Simulation summary

| compound | space group | functional | result |
|---|---|---|---|
| Co2Rh2Ir3 | C2/m | DFT-r2SCAN | Ir–Ir nearest-neighbor distance 2.60 Å; distance between the nearest cobalt and iridium atoms 2.62 Å; distance between the nearest cobalt and rhodium atoms 2.62 Å |
| CrMnAl24 | #12 | DFT-r2SCAN | distance between the nearest chromium and aluminum atoms 2.65 Å; distance between the nearest manganese and aluminum atoms 2.66 Å |
| TiCuSiP | #129 | DFT-r2SCAN | distance between the nearest copper and phosphorus atoms 2.40 Å; Si–Si nearest-neighbor distance 2.45 Å; distance between the nearest titanium and phosphorus atoms 2.60 Å |
| Ta2AuAl3 | #194 | DFT-r2SCAN | Al–Al nearest-neighbor distance 2.50 Å; distance between the nearest gold and aluminum atoms 2.56 Å; Ta–Ta nearest-neighbor distance 2.89 Å |
| HfNbAl2 | P4/mmm | DFT-r2SCAN | Al–Al nearest-neighbor distance 2.91 Å; distance between the nearest hafnium and niobium atoms 2.91 Å |
| CrHfN2 | R-3m | DFT-r2SCAN | distance between the nearest chromium and nitrogen atoms 2.13 Å; distance between the nearest hafnium and nitrogen atoms 2.21 Å |
| Ba2CeHgSe5 | #36 | r²SCAN+rVV10 | distance between the nearest mercury and selenium atoms 2.55 Å; distance between the nearest cerium and selenium atoms 2.79 Å; distance between the nearest barium and selenium atoms 3.22 Å |
| Sc3CoGe3 | #12 | DFT-r2SCAN | distance between the nearest cobalt and germanium atoms 2.31 Å; Ge–Ge nearest-neighbor distance 2.59 Å; distance between the nearest scandium and germanium atoms 2.73 Å |
| Lu5Mg24 | #217 | DFT-r2SCAN | Mg–Mg nearest-neighbor distance 2.84 Å; distance between the nearest lutetium and magnesium atoms 3.19 Å |
| Nb3VC2As2 | #156 | DFT-r2SCAN | distance between the nearest vanadium and carbon atoms 2.13 Å; distance between the nearest niobium and carbon atoms 2.22 Å; distance between the nearest vanadium and arsenic atoms 2.56 Å; distance between the nearest niobium and arsenic atoms 2.66 Å |
| La5Ge2P2 | #64 | r²SCAN+rVV10 | Ge–Ge nearest-neighbor distance 2.72 Å; distance between the nearest lanthanum and phosphorus atoms 3.01 Å |
| Cu6IrO8Cl | Fm-3m | DFT-r2SCAN | distance between the nearest copper and oxygen atoms 1.91 Å; distance between the nearest iridium and oxygen atoms 2.12 Å; distance between the nearest copper and chlorine atoms 3.20 Å |
| La2IrCu | P21/m | DFT-r2SCAN | distance between the nearest iridium and copper atoms 2.79 Å; distance between the nearest lanthanum and iridium atoms 2.98 Å |
| Ag4Au3Sn | #71 | DFT-r2SCAN | distance between the nearest silver and gold atoms 2.84 Å; Ag–Ag nearest-neighbor distance 2.85 Å; distance between the nearest silver and tin atoms 2.90 Å |
| Cs6MgCl8 | #225 | r²SCAN+rVV10 | distance between the nearest magnesium and chlorine atoms 2.57 Å; distance between the nearest cesium and chlorine atoms 3.37 Å |
| Ti2CuAg | #99 | DFT-r2SCAN | distance between the nearest titanium and copper atoms 2.63 Å; distance between the nearest copper and silver atoms 2.69 Å; distance between the nearest titanium and silver atoms 2.77 Å |
| FrCdCmTe3 | #63 | r²SCAN+rVV10 | distance between the nearest cadmium and tellurium atoms 2.80 Å; minimum Cm–Te interatomic distance 3.16 Å; distance between the nearest francium and tellurium atoms 3.88 Å |
| Rb2Cl13 | P-1 | r²SCAN+rVV10 | Cl–Cl nearest-neighbor distance 2.07 Å; distance between the nearest rubidium and chlorine atoms 3.27 Å |
| ZrTiCo4 | F-43m | DFT-r2SCAN | Co–Co nearest-neighbor distance 2.41 Å; distance between the nearest titanium and cobalt atoms 2.83 Å; distance between the nearest zirconium and cobalt atoms 2.83 Å |
| Cr3GeN | P-4m2 | DFT-r2SCAN | distance between the nearest chromium and nitrogen atoms 1.99 Å; distance between the nearest chromium and germanium atoms 2.63 Å |
| Ta3Mo2Mn | #65 | DFT-r2SCAN | distance between the nearest tantalum and manganese atoms 2.67 Å; distance between the nearest tantalum and molybdenum atoms 2.73 Å |
| Ti5NbRu6 | #71 | DFT-r2SCAN | distance between the nearest titanium and ruthenium atoms 2.64 Å; distance between the nearest niobium and ruthenium atoms 2.68 Å |
| Ac3MoO6Cl3 | #176 | DFT-r2SCAN | distance between the nearest molybdenum and oxygen atoms 1.93 Å; distance between the nearest actinium and oxygen atoms 2.52 Å; distance between the nearest actinium and chlorine atoms 3.05 Å |
| Pd8ZnAs2 | Cm | DFT-r2SCAN | distance between the nearest palladium and arsenic atoms 2.46 Å; distance between the nearest palladium and zinc atoms 2.53 Å |
| Y4NBr2Cl3 | C2/m | DFT-r2SCAN | distance between the nearest yttrium and nitrogen atoms 2.33 Å; distance between the nearest yttrium and chlorine atoms 2.72 Å; distance between the nearest yttrium and bromine atoms 2.89 Å |
| KAcSiS4 | #11 | r²SCAN+rVV10 | distance between the nearest silicon and sulfur atoms 2.10 Å; distance between the nearest actinium and sulfur atoms 2.97 Å; distance between the nearest potassium and sulfur atoms 3.24 Å |
| CaPd2P | Cmcm | DFT-r2SCAN | distance between the nearest palladium and phosphorus atoms 2.40 Å; distance between the nearest calcium and phosphorus atoms 2.84 Å |
| Ho2GeI2 | #166 | r²SCAN+rVV10 | distance between the nearest holmium and germanium atoms 2.86 Å; distance between the nearest holmium and iodine atoms 3.13 Å |
| CuNbO3Cl | #2 | DFT-r2SCAN | distance between the nearest niobium and oxygen atoms 1.77 Å; distance between the nearest copper and oxygen atoms 1.90 Å; distance between the nearest copper and chlorine atoms 2.27 Å |
| PrCoGe3 | #107 | DFT-r2SCAN | distance between the nearest cobalt and germanium atoms 2.28 Å; distance between the nearest praseodymium and germanium atoms 3.12 Å |
| AgPS3 | C2/m | DFT-r2SCAN | distance between the nearest phosphorus and sulfur atoms 1.99 Å; distance between the nearest silver and sulfur atoms 2.64 Å |
| VPd3Pt4 | #139 | DFT-r2SCAN | distance between the nearest palladium and platinum atoms 2.70 Å; distance between the nearest vanadium and platinum atoms 2.70 Å; Pd–Pd nearest-neighbor distance 2.76 Å |